Calculated properties

When the (001) face of orthorhombic MnNb2Si6 (space group C222) (13.1 Å film) is calculated with DFT-PBE, the surface energy per unit area is 1.94 J/m².

When the (001) face of monoclinic Sn4Ni3 (space group C2/m) (10.0 Å film) is calculated with DFT-PBEsol, the surface energy per unit area is 1.08 J/m².

We ran DFT (LDA) on the (10-10) face of trigonal ZnMg2O3 (space group P-3m1) (7.7 Å film) and found that its surface energy per unit area is 2.97 J/m².

We ran WC on the (100) face of monoclinic WAs2 (space group C2/m) (4.0 Å film) (remark: doubtful: it includes the strain energy of another functional's geometry) and found that its surface energy per unit area is 1.44 J/m².

When the (0001) face of rhombohedral Sb (space group R-3m) (18.4 Å film) is calculated with DFT-PBE (remark: doubtful: it includes the strain energy of another functional's geometry), the surface energy per unit area is 0.11 J/m².

We ran optB88-vdW on the (100) face of orthorhombic Nb2C (space group Pnma) (21.7 Å film) (remark: doubtful: it includes the strain energy of another functional's geometry) and found that its surface energy per unit area is 3.22 J/m².

When the (100) face of orthorhombic TiHfN (space group Pmn21) (7.8 Å film) is calculated with SevenNet-l3i5 (machine-learned potential), the surface energy per unit area is 1.62 J/m².

When the (001) face of monoclinic ordered CoGe0.5Si0.5 (space group P21) (9.1 Å film) is calculated with PET-OMat-S (machine-learned potential), the surface energy per unit area is 1.73 J/m².

When the (110) face of L10-ordered GaMn (7.6 Å film) is calculated with PET-OMat-S (machine-learned potential), the surface energy per unit area is 1.29 J/m².

We ran DFT (r2SCAN) on the (11-20) face of trigonal AlBN2 (space group P3m1) (10.0 Å film) and found that its surface energy per unit area is 1.06 J/m².

When the (010) face of monoclinic Sn2Si3C2Ge3 (space group Cm) (3.8 Å film) is calculated with DFT (LDA) (remark: doubtful: it includes the strain energy of another functional's geometry), the surface energy per unit area is 0.88 J/m².

When the (001) face of CrB-type SrSi (12.2 Å film) is calculated with r2SCAN+rVV10 (remark: doubtful: it includes the strain energy of another functional's geometry), the surface energy per unit area is 0.75 J/m².

When the (100) face of orthorhombic Li2NaRbO2 (space group Pmn21) (3.4 Å film) is calculated with DFT-PBE (remark: doubtful: it includes the strain energy of another functional's geometry), the surface energy per unit area is 0.39 J/m².

When the (010) face of orthorhombic AlGaTlP3 (space group Imm2) (8.0 Å film) is calculated with vdW-DF-cx (remark: doubtful: it includes the strain energy of another functional's geometry), the surface energy per unit area is 0.83 J/m².

We ran DFT (LDA) on the (010) surface of AgCuS (space group Cmcm) (10.1 Å film) and found that its surface energy per unit area is 0.58 J/m².

We ran DFT-PBE on the (110) face of CdTe (7.0 Å film) and found that its surface energy per unit area is 0.22 J/m².